Simulation summary

PW6B95-D3(BJ)//ωB97X-D3(BJ) gives the gas-phase protolysis Si(CH3)3(N(CH3)2) + HI → SiI(CH3)3 + HN(CH3)2 (remark: the same calculation in ωB97M-V missed its lab check on activation energies) a ΔH_TS (298 K, singlet, step 2 of 2, vs. separated reactants) of 5.5 kJ mol⁻¹.
ωB97M-V//ωB97X-D3(BJ) gives the gas-phase addition pathway from MoO2Cl2 + NH3 to Mo(NH2O)(OH)Cl2 (remark: not checked against measurements; spin-contaminated; part of the path wasn't followed, so the barrier may be higher) a ΔH_TS (298 K, singlet, step 1 of 2, vs. separated reactants) of 234.4 kJ mol⁻¹.
PW6B95-D3(BJ)//ωB97X-D3(BJ) predicts that the gas-phase oxidative addition PtCl2(CO) + SiH2Cl2 → Pt(SiH2Cl)Cl3(CO) (remark: the same calculation in ωB97M-V missed its lab check on activation energies; part of the path wasn't followed, so the barrier may be higher) has an activation enthalpy ΔH‡ at 298 K relative to separated reactants (singlet pathway) of -24.2 kJ mol⁻¹.
PW6B95-D3(BJ)//ωB97X-D3(BJ) predicts that the gas-phase oxidative addition Mo(CH2CHCH2)Cp(CO) + H2 → MoH2(CH2CHCH2)Cp(CO) (remark: the same calculation in ωB97M-V missed its lab check on activation energies) has a ΔH_TS (298 K, singlet, step 2 of 2, vs. separated reactants) of -76.4 kJ mol⁻¹.
ωB97M-V//ωB97X-D3(BJ) gives the gas-phase oxidative addition of H2 to Ir(CH2CHCH2)(CO)2 to form IrH2(CH2CHCH2)(CO)2 (remark: this method missed its lab check on activation energies; DFT didn't confirm the whole path) a ΔH_TS (298 K, singlet, step 1 of 2, vs. separated reactants) of 16.0 kJ mol⁻¹.
PBE0-D3(BJ)//ωB97X-D3(BJ) predicts that the gas-phase insertion MoH2Cp2 + SiCl2 → MoH(SiHCl2)Cp2 (remark: the same calculation in ωB97M-V missed its lab check on activation energies; part of the path wasn't followed, so the barrier may be higher) has an activation enthalpy ΔH‡ at 298 K relative to separated reactants (singlet pathway) of -5.1 kJ mol⁻¹.
PW6B95-D3(BJ)//ωB97X-D3(BJ) gives IrCl(CO)3 + SiH4 → Ir(SiH3)(CO)3 + HCl (silylation, gas phase) (remark: not checked against measurements) a ΔH_TS (298 K, singlet, step 1 of 2, vs. separated reactants) of 42.7 kJ mol⁻¹.
PW6B95-D3(BJ)//ωB97X-D3(BJ) predicts that the gas-phase ligand exchange Mo(N(CH3)2)4 + BH3 → MoH(N(CH3)2)3 + BH2N(CH3)2 (remark: not checked against measurements) has a ΔH_TS (298 K, singlet, step 2 of 2, vs. separated reactants) of -98.3 kJ mol⁻¹.
r2SCAN-D4//ωB97X-D3(BJ) predicts that the metathesis reaction IrF6 + SiH2Cl2 → IrClF5 + SiH2ClF in the gas phase (remark: not checked against measurements; DFT didn't confirm the whole path; strong spin-orbit coupling is left out) has a transition-state enthalpy at 298 K (relative to the separated reactants, quartet path, step 2 of 2) of 125.9 kJ/mol.
r2SCAN-D4//ωB97X-D3(BJ) predicts that the metathesis reaction Rh(CH2CHCH2)3 + BCl3 → Rh(CH2CHCH2)2Cl + BCl2CH2CHCH2 in the gas phase (remark: not checked against measurements) has a ΔH_TS (298 K, singlet, step 1 of 2, vs. separated reactants) of -5.2 kJ mol⁻¹.
r2SCAN-D4//ωB97X-D3(BJ) predicts that the gas-phase ligand exchange Ir(EtCp)(cod) + Al(CH3)3 → Ir(CH3)(cod) + Al(EtCp)(CH3)2 (cod: 1,5-cyclooctadiene) (remark: not checked against measurements) has a ΔH_TS (298 K, singlet, step 1 of 2, vs. separated reactants) of 81.3 kJ mol⁻¹.
PW6B95-D3(BJ)//ωB97X-D3(BJ) predicts that the gas-phase reaction in which CH4 adds oxidatively to the acetylacetonato complex Ir(acac)(CO) to produce IrH(acac)(CH3)(CO) (acac: acetylacetonate) (remark: the same calculation in ωB97M-V missed its lab check on activation energies) has a ΔH_TS (298 K, singlet, step 2 of 2, vs. separated reactants) of -76.9 kJ mol⁻¹.
PW6B95-D3(BJ)//ωB97X-D3(BJ) predicts that the metathesis reaction Pt(CH2CHCH2)2 + SiH2Cl2 → Pt(CH2CHCH2)Cl + SiH2ClCH2CHCH2 in the gas phase (remark: not checked against measurements) has a ΔH_TS (298 K, singlet, step 1 of 2, vs. separated reactants) of 71.5 kJ mol⁻¹.
r2SCAN-D4//ωB97X-D3(BJ) gives the metathesis reaction Rh(CH2CHCH2)3 + BH3 → RhH(CH2CHCH2)2 + BH2CH2CHCH2 in the gas phase (remark: not checked against measurements; a lower saddle may exist) a ΔH_TS (298 K, singlet, step 1 of 2, vs. separated reactants) of -1.6 kJ mol⁻¹.
PBE0-D3(BJ)//ωB97X-D3(BJ) gives Rh(CH2CHCH2)(CO)2 + Si2H6 → Rh(SiH3)(CO)2 + SiH3CH2CHCH2 (silylation, gas phase) (remark: not checked against measurements) a ΔH_TS (298 K, singlet, step 1 of 2, vs. separated reactants) of 24.6 kJ mol⁻¹.
PBE0-D3(BJ)//ωB97X-D3(BJ) gives the metathesis reaction SiF4 + Al(CH3)2Cl → SiClF3 + Al(CH3)2F in the gas phase (remark: not checked against measurements) a ΔH_TS (298 K, singlet, step 2 of 2, vs. separated reactants) of 13.1 kJ mol⁻¹.
PBE0-D3(BJ)//ωB97X-D3(BJ) gives the gas-phase ligand exchange Pt(MeCp)(CH3)3 + AlH3 → PtH(CH3)3 + AlH2(MeCp) (remark: not checked against measurements) a ΔH_TS (298 K, singlet, step 1 of 2, vs. separated reactants) of -4.1 kJ mol⁻¹.
PW6B95-D3(BJ)//ωB97X-D3(BJ) gives the metathesis reaction TiBr4 + Al(CH3)3 → Ti(CH3)Br3 + Al(CH3)2Br in the gas phase (remark: not checked against measurements) a ΔH_TS (298 K, singlet, step 1 of 2, vs. separated reactants) of -17.2 kJ mol⁻¹.
CCSD(T)//ωB97X-D3(BJ) predicts that IrCl3 + SiH4 → Ir(SiH3)Cl2 + HCl (silylation, gas phase) (remark: not checked against measurements; a large T1 diagnostic; strong spin-orbit coupling is left out; its basis overbinds saddles with such heavy atoms, so the barrier is probably too low) has a ΔH_TS (T = 298 K, triplet, step 1/2, rel. to separated reactants) of -86.8 kJ mol⁻¹.
ωB97M-V//ωB97X-D3(BJ) predicts that the gas-phase protolysis Pt(CH3)3Cp + HCl → Pt(CH3)2CpCl + CH4 (remark: this method missed its lab check on activation energies) has a ΔH_TS (298 K, singlet, step 1 of 2, vs. separated reactants) of 117.1 kJ mol⁻¹.
ωB97M-V//ωB97X-D3(BJ) predicts that the gas-phase ligand exchange Ni(CH2CHCH2)Cp + AlCl3 → NiCpCl + Al(CH2CHCH2)Cl2 (remark: not checked against measurements; spin-contaminated) has a ΔH_TS (298 K, singlet, step 1 of 2, vs. separated reactants) of -34.4 kJ mol⁻¹.
CCSD(T)//ωB97X-D3(BJ) gives the gas-phase oxidative addition of SiH4 to RhCl3 to form RhH(SiH3)Cl3 (remark: the same calculation in ωB97M-V missed its lab check on activation energies; a ground state's spin is unsure; its basis overbinds saddles with such heavy atoms, so the barrier is probably too low) a ΔH_TS (298 K, singlet, step 1 of 2, vs. separated reactants) of -54.6 kJ mol⁻¹.
r2SCAN-D4//ωB97X-D3(BJ) gives the gas-phase oxidative addition of SiH2Cl2 to RhCl(CO) to form RhH(SiHCl2)Cl(CO) (remark: the same calculation in ωB97M-V missed its lab check on activation energies; a lower saddle may exist) a ΔH_TS (T = 298 K, triplet, step 2/2, rel. to separated reactants) of -2.5 kJ mol⁻¹.
CCSD(T)//ωB97X-D3(BJ) predicts that the gas-phase insertion MoO2Br2 + SiF2 → MoO2(SiBrF2)Br (remark: the same calculation in ωB97M-V missed its lab check on activation energies; a lower saddle may exist; part of the path wasn't followed, so the barrier may be higher; its basis overbinds saddles with such heavy atoms, so the barrier is probably too low) has an activation enthalpy ΔH‡ at 298 K relative to separated reactants (singlet pathway) of 5.7 kJ mol⁻¹.